First-principles data

r²SCAN run on CdHg3As8 (C222) finished: enthalpy of mixing ΔH_mix from the I4122 end members CdAs2 and HgAs2 = 4.155 meV atom⁻¹